Simulation summary

compound & case & method & remark & result \\
\hline
gaseous As(SH)3 & name: tris(sulfanyl)arsine & binary-encounter-Bethe (BEB) theory on Hartree-Fock orbitals with an ωB97M-V threshold & not checked against measurements & Maxwellian-averaged ionization rate coefficient at an electron temperature of 2 eV 6.4e-16 m³/s; Maxwellian-averaged ionization rate coefficient at an electron temperature of 3 eV 4.7e-15 m³/s; Maxwellian-averaged ionization rate coefficient at an electron temperature of 5 eV 2.7e-14 m³/s; Maxwellian-averaged ionization rate coefficient at an electron temperature of 10 eV 1.3e-13 m³/s \\
the reaction CH2NH2* → CHNH2* + H* on MnP-type RhSi(011) & - & non-spin-polarized r2SCAN+rVV10//rev-vdW-DF2 & the same calculation in rev-vdW-DF2 missed its lab check; these minima needn't be the lowest & activation barrier of the forward step, referenced to the local minimum just before the saddle point 0.879 eV; Ea,rev from the local minimum directly following the TS 0.242 eV \\
one Li adatom on free-standing monolayer 1H-MoS₂ with two S vacancies, one per face at the closest possible separation, under 2% biaxial tensile strain & where it lands, in a periodic sheet of 79 atoms & HSE06+rVV10 on r2SCAN+rVV10 geometries & - & ε_HOMO relative to E_vac on the atom's side -5.60 eV; energy of the lowest unoccupied state referenced to the atom-side vacuum level -4.39 eV \\
Si-Si bond cleavage in Si(SiH₃)(OH)F-SiH₃ (a cluster model of silicon) by HF in aqueous solution & 3 further explicit waters, etchant at 1 mol/L, associative path & LC-ωPBE-D3(BJ)/SMD//B3LYP-D4 & this method missed its lab check & ΔG(separated reactants → reactant complex) at 25 °C 17.7 kJ mol⁻¹; first transition-state Gibbs energy referenced to infinitely separated reactants (silicon–fluorine bond formation and 2 hydrogen transfers, 25 °C) 32.5 kJ mol⁻¹; Gibbs energy change from the separated reactants to the first intermediate (adduct) at 25 °C 25.7 kJ mol⁻¹; ΔG‡ of TS2 (Si–Si scission, 25 °C) measured from the separated reactants 90.6 kJ mol⁻¹; Gibbs free energy of the second intermediate (bond cleaved, new group on the central atom) relative to the separated reactants at 25 °C 75.9 kJ mol⁻¹; ΔG(separated reactants → product complex) at 25 °C -96.1 kJ mol⁻¹ \\